Computed values

Ba<sub>2</sub>Cu<sub>2</sub>Cd<sub>2</sub>S<sub>5</sub>(100) surface in C2/m, 19.9 Å slab / r2SCAN+SOC (remark: doubtful: it includes the strain energy of another functional's geometry) / surface energy per unit area 0.54 J/m²
AuCuSi<sub>2</sub> in P2/m, Si<sub>Au</sub> (q = 0) center, simulation box of 32 atoms / DFT-PBEsol / largest displacement magnitude among host-lattice atoms 0.698 angstrom
RbCdInCl<sub>6</sub> in P312, V<sub>Cl</sub> (q = 0) center, simulation box of 27 atoms / DD-RSH-CAM / computed largest energy gap near the Fermi level 3.161 eV / computed highest occupied to lowest unoccupied eigenvalue gap 3.125 eV / M<sub>tot</sub> per cell 1 Bohr magnetons / largest local spin magnetic moment μ<sub>spin</sub> 0.442 Bohr magnetons
BaNi<sub>2</sub>Si(100) surface in Pmmn, 10.0 Å slab / DFT-PBEsol / work function Φ 2.87 eV
Ra<sub>2</sub>AuO<sub>3</sub>(001) surface in Immm, 6.7 Å slab / DFT-r2SCAN / work function Φ 1.35 eV
fergusonite yttrium niobate, Rh<sub>Nb</sub> center, 1-in-4 replacement / DFT-HSE06 / computed highest occupied to lowest unoccupied eigenvalue gap 1.734 eV / M<sub>tot</sub> per cell 2 Bohr magnetons / largest local spin magnetic moment μ<sub>spin</sub> 0.940 Bohr magnetons
V<sub>5</sub>WRu<sub>4</sub>(110) surface in P4/mmm, 8.5 Å slab / r2SCAN+SOC (remark: doubtful: it includes the strain energy of another functional's geometry) / surface energy per unit area 2.73 J/m²
LaPt4Ge12 in Im-3, neutral Ge-on-Pt antisite, 34-atom cell / DFT-r2SCAN / N(E) within ~0.4 eV of E<sub>F</sub> 0.381 states/eV per atom
Hf<sub>2</sub>CS in R3m, N<sub>S</sub> center, 6.25% N doping / HSEsol / N(E) within ~0.4 eV of E<sub>F</sub> 0.072 states/eV per atom
LaYInGa(110) surface in P4mm, 13.0 Å slab / DFT-PBEsol / N(E) within ~0.2 eV of E<sub>F</sub> 0.765 states/eV per atom
Sn2TiO4 in P42/mbc, Hf substituting for Sn, 1 in 8 / DFT-r2SCAN / c-axis lattice parameter 5.948 angstrom / avg. dopant–NN distance (3 neighbors) 1.955 angstrom / relative change in volume per atom -1.615 %
AgRhF<sub>4</sub> in C2/c / DFT-PBEsol / computed largest energy gap near the Fermi level 1.041 eV / computed highest occupied to lowest unoccupied eigenvalue gap 1.041 eV
Zr<sub>2</sub>Se<sub>3</sub>Te in Cm, 2D sheet, 2L / rVV10 / energy of cleavage 0.40 J/m²
InHBr in C2/m, (001) surface, 13.4 Å film / rev-vdW-DF2 / electron affinity 3.11 eV
MoPtPd in Imm2, (110) surface, 11.2 Å film / HISS / work function Φ 5.22 eV
Pt3Al in P4/mbm / N12 / N(E) within ~0.4 eV of E<sub>F</sub> 0.557 states/eV per atom
Pt5Ni3Si8 in Pm, Co substituting for Ni (site 1 of 3), 1 in 6 / DFT-HSE06 / N(E) within ~0.4 eV of E<sub>F</sub> 0.195 states/eV per atom
Cd<sub>2</sub>SSe(100) surface in Pmmn, 3.9 Å slab / DFT-HSE06 / computed min. direct gap 1.861 eV
Mg<sub>3</sub>HfNi<sub>4</sub>(110) surface in P4/mmm, 6.5 Å slab / HISS (remark: doubtful) / N(E) within ~0.2 eV of E<sub>F</sub> 0.296 states/eV per atom
MgTaPt2 in P4/mmm, (110) surface, 12.1 Å film / HISS+SOC (remark: doubtful: it includes the strain energy of another functional's geometry) / surface energy per unit area 2.20 J/m²
L12 FePd3 in Pm-3m, Ta substituting for Pd, 1 in 24 / DFT-PBEsol / length of lattice vector a 3.831 angstrom / avg. dopant–NN distance (12 neighbors) 2.706 angstrom / relative change in volume per atom 0.388 %
Ti<sub>2</sub>RhPtCu<sub>2</sub>Al<sub>2</sub> in P-4m2, V<sub>Cu</sub> (q = 0) center (site 2 of 2), simulation box of 32 atoms / DFT-r2SCAN / N(E) within ~0.4 eV of E<sub>F</sub> 0.580 states/eV per atom
Cu<sub>2</sub>GeS<sub>2</sub>Te in Imm2 / DFT-r2SCAN / electron band mass 0.26 m0
Zr<sub>2</sub>CuAl<sub>5</sub> in Pbam, Hf<sub>Zr</sub> center, 1-in-8 replacement / PET-OMat-S (machine-learned potential) / substitutional energy 0.36 eV